Computed values

the potassium gallium aluminum bromide KGaAl$_2$Br$_8$ (No. 148) was studied in HSE06, where its calculated E$_g$ (direct) equals 4.78 eV and its calculated fundamental gap including spin–orbit effects equals 4.60 eV.